{"compound": "ZnPbSSe", "space_group": "P63mc", "system": "same cell size and shape as PbCdSSe", "method": "HSE06@PBE", "calculated band gap [eV]": 1.5}
{"compound": "AgSbS2", "space_group": "R3m", "method": "PBE", "calculated band gap [eV]": 0.4, "measured": "AgSbS2 (phase not stated): band gap 1.72 eV"}